Q: What does r²SCAN+D3(BJ) give for Cd2MgS2Se (I-4m2) (lattice parameters set to MgZn2S2Se values)?
A: The orientationally averaged effective hole mass (harmonic average) is 0.436 mₑ.